Computed values

formula & space group & system & method & remark & result \\
\hline
Mg$_{19}$OsS$_{20}$ & R$\bar{3}$m, no. 166 & - & r2SCAN+rVV10 & - & magnetic moment 0.00 Bohr magnetons per atom \\
NbB & I4$_{1}$/amd, no. 141 & - & DFT (r2SCAN) & - & magnetic moment 0.00 Bohr magnetons per atom \\
Pr$_{2}$PdTiO$_{7}$ & Imma, no. 74 & - & DFT (PBEsol) & 4f moments left out & magnetic moment 0.00 Bohr magnetons per atom \\
Li2MgSnSe4 & Aem2 & (011) surface & r2SCAN+rVV10 & - & surface energy σ 0.65 J/m^2 \\
ScSbSe3 & R3m & - & r2SCAN+rVV10 & - & volumetric mass density 5.24 g/cm³; decomposition energy ΔE$_{d}$ (compound minus competing phases) 41 meV per atom; crystal binding energy relative to isolated atoms 4.10 eV per atom \\
(001) ZrSnS$_{3}$ surface & Pnma, no. 62 & - & the study of adsorption in HSE06+D4 (starting from r2SCAN+rVV10's structures) & - & energy of adsorption of CO from the D4-corrected HSE06 hybrid functional -0.16 eV \\
(112) ThTiN$_{2}$ surface & Pnma, no. 62 & - & DFT (r2SCAN) & - & surface energy σ 1.58 J/m^2 \\
Nb4InB6S2 & P-6m2 & - & DFT (r2SCAN) & - & ⟨γ⟩_Wulff 0.66 J/m^2; surface area fraction of the dominant form on the equilibrium crystal shape 70 %; flatness of the equilibrium crystal shape 4.9; elongation of the equilibrium morphology 1; Wadell sphericity of the Wulff polyhedron 0.63; energy of formation of a 5 nm nanocrystal -0.735 eV per atom \\
Tl3V5O14 & P31m & - & r2SCAN+U+rVV10 & - & volumetric mass density 5.61 g/cm³; decomposition energy ΔE$_{d}$ (compound minus competing phases) -9 meV per atom \\
SeO$_{3}$ & R$\bar{3}$, no. 148 & substitutional F impurity at the O site & the study of a defect in HSE06 (with r2SCAN+rVV10's lattice and size correction) & - & dopant donor level below the CBM (HSE06) 1.40 eV; HSE06 defect acceptor level above the VBM 3.26 eV; distance of the deepest charge transition level from the closer band edge, calculated with HSE06 1.40 eV \\
Cs4Li3AlAs2Te2 & Pccm & (010) surface & r2SCAN+rVV10 & - & VBM depth below vacuum (semi-local functional) 1.79 eV; χ (semilocal DFT) -0.07 eV \\
ordered GeSe$_{0.875}$S$_{0.125}$ & P$\bar{1}$, no. 2 & - & r2SCAN+D4 & - & volume 23.6 Å³ per atom \\